Q: What does HSE06 ΔSCF on r2SCAN geometries give for an In atom (neighbours O at 2.06, 2.13, 2.15, 2.17 and 2.20 Å; nearest metal In at 3.19 Å; 2.5 Å from the defect) at interstitial H (charge +1; as a hydroxyl; nearest metals In at 2.5 Å, In at 2.7 Å, Zn at 2.8 Å, In at 2.9 Å and In at 3.0 Å) in a-InGaZnO (In:Ga:Zn = 5:1:3) (remark: not checked against measurements; a learned potential made the glass; without the cell's charged background, about 0.2 eV higher per unit of positive charge)?
A: The ΔE$_{B}$(In 3d) with respect to the pristine-film In average is 0.34 eV.

Task: estimate the r2SCAN ΔSCF result for an In atom (neighbours O at 2.10, 2.12, 2.17, 2.18, 2.18 and 2.35 Å; nearest metal In at 3.03 Å) in amorphous In-Ga-Zn oxide (In:Ga:Zn = 4:1:1) (defect-free, quenched sample 3) (remark: not checked against measurements; a learned potential made the glass).
Answer: ΔE$_{B}$(In 3d) with respect to the pristine-film In average -0.11 eV

Task: estimate the HSE06 ΔSCF on r2SCAN geometries result for an In atom (neighbours O at 2.01, 2.14, 2.19 and 2.25 Å; H at 1.83 Å; nearest metal In at 3.22 Å; 1.83 Å from the defect) at an O vacancy holding one H (charge +1; as H on metal; the missing O was bonded to 3 In and 1 Zn; nearest metals In at 2.0 Å, Zn at 2.5 Å, In at 2.6 Å, In at 2.8 Å and In at 3.0 Å) in amorphous In-Zn oxide (In:Zn = 5:1) (remark: not checked against measurements; a learned potential made the glass; without the cell's charged background, about 0.2 eV higher per unit of positive charge).
Answer: ΔE$_{B}$(In 3d) with respect to the pristine-film In average 0.45 eV

Q: What does HSE06 ΔSCF on r2SCAN geometries give for an In atom (with a share of the trapped electrons; neighbours O at 2.11, 2.14, 2.14 and 2.60 Å; nearest metal In at 2.75 Å; 3.91 Å from the defect) at an O vacancy holding one H (charge -1; as H on metal; the missing O was bonded to 4 Ga; nearest metals Ga at 1.7 Å, Ga at 2.0 Å, Ga at 2.2 Å, Ga at 2.2 Å and Ga at 3.3 Å) in amorphous In-Ga mixed oxide with a molar In-to-Ga ratio of 1:2 (remark: not checked against measurements; a learned potential made the glass; it may ionize in a larger cell; metals trap two of the electrons, and in HSE06 such forms are almost never as stable as charge +1; without the cell's charged background, about 0.2 eV higher per unit of positive charge)?
A: The ΔE$_{B}$(In 3d) with respect to the pristine-film In average is -1.02 eV.

Task: estimate the PBEsol ΔSCF on r2SCAN geometries result for an oxygen-site vacancy paired with an indium-site vacancy in bixbyite indium oxide (charge -1, on the In site with 6 O at 2.13 to 2.23 Å, atom: In with 5 O at 2.10 to 2.14 Å, 2.4 Å from the defect) (remark: such values missed their lab check, which had only other elements).
Answer: In 3d XPS chemical shift vs. the equivalent site in the defect-free crystal 0.33 eV and In 3d BE shift referenced to the mean over In sites in the pristine host 0.30 eV

Q: What does HSE06 ΔSCF on r2SCAN geometries give for an In atom (neighbours O at 2.01, 2.05, 2.08, 2.26 and 2.34 Å; nearest metal In at 3.27 Å; 2.51 Å from the defect) at an O vacancy (charge +2; the missing O was bonded to 3 In and 1 Zn; nearest metals In at 2.5 Å, In at 2.5 Å, In at 2.6 Å, Zn at 2.7 Å and In at 3.3 Å) in amorphous In-Ga-Zn oxide (In:Ga:Zn = 10:1:1) (remark: not checked against measurements; a learned potential made the glass; without the cell's charged background, about 0.2 eV higher per unit of positive charge)?
A: The ΔE$_{B}$(In 3d) with respect to the pristine-film In average is 0.19 eV.

Task: estimate the r2SCAN ΔSCF result for an In atom (with a share of the trapped electrons; neighbours O at 2.10, 2.17, 2.20 and 2.34 Å; nearest metal In at 2.80 Å; 3.9 Å from the defect) at interstitial H (charge -1; as a hydroxyl; nearest metals Zn at 2.5 Å, In at 2.7 Å, Ga at 2.9 Å, In at 3.0 Å and In at 3.0 Å) in melt-quenched amorphous InGaZnO$_{4}$ (quench rate 270 K/ps) (remark: not checked against measurements; a learned potential made the glass; it may ionize in a larger cell; metals trap two of the electrons, and in HSE06 such forms are almost never as stable as charge +1; without the cell's charged background, about 0.2 eV higher per unit of positive charge).
Answer: ΔE$_{B}$(In 3d) with respect to the pristine-film In average -0.54 eV

Q: What does HSE06 ΔSCF on r2SCAN geometries give for an In atom (neighbours O at 2.12, 2.30, 2.30, 2.35 and 2.35 Å; H at 1.74 Å; nearest metal In at 3.01 Å; 1.74 Å from the defect) at interstitial H (charge -1; as H on metal; nearest metals In at 1.7 Å, In at 2.1 Å, In at 3.1 Å, In at 3.5 Å and Ga at 4.0 Å) in a-InGaZnO (In:Ga:Zn = 3:1:1) (remark: not checked against measurements; a learned potential made the glass; usually not the lowest form at this charge; includes a lasting rearrangement of the glass; without the cell's charged background, about 0.2 eV higher per unit of positive charge)?
A: The ΔE$_{B}$(In 3d) with respect to the pristine-film In average is -0.01 eV.

Task: estimate the r2SCAN ΔSCF on HSE06 geometries result for an In atom (bonded to 5 O at 2.09 to 2.19 Å; 2.6 Å from the defect's centre; 2.4 Å into the amorphous In2O3 from the interface) at an O vacancy with added 2 H (charge +4; 2.1 Å into the amorphous In2O3 from the interface) in a stack of amorphous HfO2 on amorphous In2O3 (remark: atoms' shifts narrowly missed their lab check; one small model of the interface; the passivant doesn't stay bonded at the defect).
Answer: E$_{B}$(In 3d, with defect) − E$_{B}$(In 3d, same atom without defect) 0.78 eV

Task: estimate the LAK ΔSCF on r2SCAN geometries result for an In atom (with a share of the trapped electrons; neighbours O at 2.07, 2.11, 2.26 and 2.33 Å; nearest metal In at 3.05 Å; 2.78 Å from the defect) at interstitial H (charge -1; as a hydroxyl; nearest metals Zn at 2.4 Å, Zn at 2.5 Å, In at 2.6 Å, In at 2.6 Å and In at 2.8 Å) in amorphous In-Zn mixed oxide with a molar In-to-Zn ratio of 1:2 (remark: not checked against measurements; a learned potential made the glass; it may ionize in a larger cell; metals trap two of the electrons, and in HSE06 such forms are almost never as stable as charge +1; includes a lasting rearrangement of the glass; without the cell's charged background, about 0.2 eV higher per unit of positive charge).
Answer: ΔE$_{B}$(In 3d) with respect to the pristine-film In average -0.59 eV

Task: estimate the HSE06 ΔSCF result for an In atom (bonded to 5 O at 2.06 to 2.38 Å; 2.5 Å from the defect's centre; 0.9 Å into the bixbyite In2O3 from the interface) at an O vacancy (charge +2; 1.2 Å into the amorphous Al2O3 from the interface) in a stack of amorphous Al2O3 on bixbyite In2O3(001) (remark: atoms' shifts narrowly missed their lab check; one small model of the interface).
Answer: core-level In 3d binding-energy shift (relative to the mean line inside the bixbyite In2O3 without the defect) 1.20 eV

Q: What does r2SCAN ΔSCF give for an In atom (with a share of the trapped electrons; neighbours O at 2.14, 2.17, 2.22 and 2.24 Å; nearest metal In at 2.90 Å; 4.18 Å from the defect) at interstitial H (charge -1; as a hydroxyl; nearest metals Zn at 2.2 Å, Zn at 2.7 Å, In at 2.7 Å, Zn at 2.7 Å and Zn at 2.8 Å) in amorphous In-Ga-Zn oxide (In:Ga:Zn = 1:1:4) (remark: not checked against measurements; a learned potential made the glass; it may ionize in a larger cell; metals trap two of the electrons, and in HSE06 such forms are almost never as stable as charge +1; without the cell's charged background, about 0.2 eV higher per unit of positive charge)?
A: The ΔE$_{B}$(In 3d) with respect to the pristine-film In average is -0.66 eV.

Q: What does LAK ΔSCF on r2SCAN geometries give for an In atom (with a share of the trapped electrons; neighbours O at 2.09, 2.16, 2.29 and 2.58 Å; nearest metal In at 2.76 Å; 2.74 Å from the defect) at an O vacancy holding one H (charge -1; as H on metal; the missing O was bonded to 1 In and 2 Zn; nearest metals Zn at 1.9 Å, Zn at 2.2 Å, In at 2.4 Å, In at 2.8 Å and Zn at 3.1 Å) in a-InGaZnO (In:Ga:Zn = 2:1:3) (remark: not checked against measurements; a learned potential made the glass; it may ionize in a larger cell; metals trap two of the electrons, and in HSE06 such forms are almost never as stable as charge +1; without the cell's charged background, about 0.2 eV higher per unit of positive charge)?
A: The ΔE$_{B}$(In 3d) with respect to the pristine-film In average is -0.29 eV.

Q: What does HSE06 ΔSCF on r2SCAN geometries give for an In atom (neighbours O at 2.14, 2.16, 2.17 and 2.27 Å; H at 1.79 Å; nearest metal Ga at 2.98 Å; 1.79 Å from the defect) at an O vacancy holding two H (charge +2; as one H on metal and a hydroxyl; the missing O was bonded to 2 In and 1 Zn; nearest metals In at 1.9 Å, Zn at 2.3 Å, In at 2.6 Å, Ga at 2.9 Å and Ga at 3.3 Å) in a-InGaZnO (In:Ga:Zn = 3:2:1) (remark: not checked against measurements; a learned potential made the glass; without the cell's charged background, about 0.2 eV higher per unit of positive charge)?
A: The ΔE$_{B}$(In 3d) with respect to the pristine-film In average is 0.62 eV.

Task: estimate the HSE06 ΔSCF on r2SCAN geometries result for an In atom (neighbours O at 2.17, 2.20, 2.24, 2.26, 2.27 and 2.33 Å; nearest metal Ga at 2.94 Å; 1.98 Å from the defect) at an O vacancy (charge +2; the missing O was bonded to 4 In; nearest metals In at 2.0 Å, In at 2.2 Å, In at 2.3 Å, In at 3.0 Å and Ga at 3.2 Å) in amorphous In-Ga oxide (In:Ga = 3:1) (remark: not checked against measurements; a learned potential made the glass; without the cell's charged background, about 0.2 eV higher per unit of positive charge).
Answer: ΔE$_{B}$(In 3d) with respect to the pristine-film In average 0.78 eV

Q: What does PBEsol ΔSCF on HSE06 geometries give for an In atom (bonded to 1 H at 1.75 Å, 2 O at 2.19 to 2.43 Å and 2 P at 2.51 to 2.58 Å; 0.9 Å into the InP from the interface) in a stack of HfO2 on In-terminated InP(001) (remark: atoms' shifts narrowly missed their lab check; one small model of the interface)?
A: The E$_{B}$ − ⟨E$_{B}$⟩ for In 3d (average taken inside the InP) is -0.33 eV, the initial-state contribution to the In 3d core-level shift relative to the mean line inside the InP is -0.61 eV and the final-state (relaxation) component of the In 3d chemical shift referenced to the mean peak position inside the InP is 0.28 eV.